Simulation summary

Compound & Space group & Method & Result \\
\hline
hexagonal Zr$_{4}$SiC$_{2}$S & P$\bar{6}$m2, no. 187 & DFT-r2SCAN & Drude plasma energy ħΩ_p 3.46 eV; Fermi-surface rms average of v$_{F}$ 4.07 ×10⁵ m/s; ρ$_{0λ}$ product 18.0 ×10⁻¹⁶ Ω m²; ω$_{p}$,min 2.31 eV; maximum Drude plasma frequency 3.91 eV; product of bulk resistivity and mean free path (ρ$_{0λ}$) along the optimal axis 14.1 ×10⁻¹⁶ Ω m² \\
BaCaAl4O8 & Imm2 & DFT-r2SCAN & magnitude of the Ca quadrupole coupling constant 2.76 MHz; highest pure quadrupole resonance frequency of calcium 0.585 MHz; V$_{zz}$(Al) -0.69 ×10²¹ V/m²; asymmetry parameter of the electric field gradient at Al 0.54; magnitude of the Al quadrupole coupling constant 2.45 MHz; highest pure quadrupole resonance frequency of aluminum 0.700 MHz \\